B3LYP gives Na2AgCoCl6 (P-3m1) a computed E_gap of 2.9 eV.
DFT-LDA gives rosiaite (lead metaantimonate) ((0001) in-plane biaxial strain of -1.5%) a conduction-band effective mass of 0.38 m₀.